DFT results

| compound | functional | remark | ε(0) |
|---|---|---|---|
| amorphous Sb40Se60 | DFT-r2SCAN | a learned potential made the glass | 27.3 |
| amorphous HfAlBaOxNy (Hf:Al:Ba = 57:26:17, O:N = 92:8) | DFT-r2SCAN | a learned potential made the glass | 15.2 |
| amorphous Ge0.4As0.06Se0.54 | DFT-r2SCAN | a learned potential made the glass | 15.0 |
| amorphous Ge0.7Ta0.15Zn0.15O1.925 | DFT-r2SCAN | a learned potential made the glass | 8.42 |
| amorphous Zn0.8Al0.2O1.1 | DFT-r2SCAN | a learned potential made the glass | 10.8 |
| amorphous Si–N (54 at.% Si and 46 at.% N, density 2.952 g/cm³) | DFT-r2SCAN | a learned potential made the glass | 10.7 |
| amorphous Al0.6Ti0.4O1.7 | DFT-r2SCAN | a learned potential made the glass | 15.6 |
| amorphous Zn0.75W0.14Si0.11O1.39 | DFT-r2SCAN | a learned potential made the glass | 11.6 |
| amorphous HfSiOxNy (Hf:Si = 53:47, O:N = 92:8) | DFT-r2SCAN | a learned potential made the glass | 9.38 |
| amorphous AlSiLaCaOxNy (Al:Si:La:Ca = 41:24:23:12, O:N = 83:17) | DFT-r2SCAN | a learned potential made the glass | 12.3 |
| amorphous Zn0.44Sn0.34Mg0.22O1.34 | DFT-r2SCAN | a learned potential made the glass | 13.1 |
| amorphous In0.73Zn0.17Ga0.1O1.42 | DFT-r2SCAN | a learned potential made the glass | 15.0 |
| amorphous Al78Zr12Si10 oxide | DFT-r2SCAN | a learned potential made the glass | 8.92 |
| amorphous Al0.74Y0.26O1.5 | DFT-r2SCAN | a learned potential made the glass | 11.4 |
| amorphous Hf0.56Al0.2Zr0.17Nb0.07O1.935 | DFT-r2SCAN | a learned potential made the glass | 17.5 |
| amorphous Hf oxynitride with 8% N | DFT-r2SCAN | a learned potential made the glass | 20.8 |
| amorphous Ge46As17Te24Se13 | DFT-r2SCAN | a learned potential made the glass | 22.2 |
| amorphous Si58Al36P6 oxide | DFT-r2SCAN | a learned potential made the glass | 4.62 |
| amorphous SiSrOxNy (Si:Sr = 77:23, O:N = 27:73) | DFT-r2SCAN | a learned potential made the glass | 9.53 |
| amorphous Sn60Ga35In5 oxide | DFT-r2SCAN | a learned potential made the glass | 14.3 |
| amorphous Si0.55P0.3Ti0.15O2.15 | DFT-r2SCAN | a learned potential made the glass | 5.40 |
| amorphous Al0.53B0.47O1.5 | DFT-r2SCAN | a learned potential made the glass | 6.08 |
| amorphous In54Zr26W20 oxide | DFT-r2SCAN | a learned potential made the glass | 18.3 |
| amorphous Ta0.51Zn0.35Hf0.14O1.9 | DFT-r2SCAN | a learned potential made the glass | 19.0 |
| amorphous HfSiOxNy (Hf:Si = 53:47, O:N = 78:22) | DFT-r2SCAN | a learned potential made the glass | 12.2 |
| amorphous Hf0.55Al0.31Ti0.14O1.845 | DFT-r2SCAN | a learned potential made the glass | 17.3 |
| amorphous HfLaAlOxNy (Hf:La:Al = 52:30:18, O:N = 81:19) | DFT-r2SCAN | a learned potential made the glass | 20.9 |
| amorphous HfAlOxNy (Hf:Al = 54:46, O:N = 89:11) | DFT-r2SCAN | a learned potential made the glass | 14.4 |
| amorphous Ge21Sb20Te59 | DFT-r2SCAN | a learned potential made the glass | 39.2 |
| amorphous Ge29Si19Te52 | DFT-r2SCAN | a learned potential made the glass | 20.9 |
| amorphous Hf0.35Ti0.29Al0.2Si0.16O1.9 | DFT-r2SCAN | a learned potential made the glass | 15.1 |
| amorphous Hf0.65Ta0.27Zr0.08O2.135 | DFT-r2SCAN | a learned potential made the glass | 20.4 |